F⁻-mediated scission of the Si-Si σ bond in Si(OH)3-Si(OH)3 in water (cluster model of silicon) (3 further explicit waters, etchant at 1 mol/L, associative path) was studied in LC-ωPBE-D3(BJ)/SMD//B3LYP-D4 (remark: this method missed its lab check), where its Gibbs energy change ΔG for forming the prereaction complex from the separated reactants at 25 °C equals 6.8 kJ/mol, its Gibbs free energy of the first transition state (Si-F bond formation) relative to the separated reactants at 25 °C equals 35.7 kJ/mol, its Gibbs free energy of the first intermediate (adduct) relative to the separated reactants at 25 °C equals 29.8 kJ/mol, its ΔG‡ of TS2 (Si–Si scission, 25 °C) measured from the separated reactants equals 92.3 kJ/mol, its G(INT2) − G(separated reactants) at 25 °C (bond broken, new group on the center) equals 70.7 kJ/mol and its product-complex free energy at 25 °C, referenced to the free reactants equals -101.3 kJ/mol.
Within rev-vdW-DF2//r2SCAN+rVV10, the etch step *InCl2 + Cl2(g) → *InCl2-Cl + Cl (on 1 As and 1 In), where Cl is shared with In (Cl2 splitting its Cl-Cl bond; once the site has reacted with 2 Cl2) on bare (110) facet of In0.5Ga0.5As (1.46 nm² cell) (remark: not checked against measurements; a surface atom is also pulled from its site; the alloy is an ordered stand-in; the reacting atom has left the lattice) is found to have an energy change from the separated reactants to the product of -1.82 eV.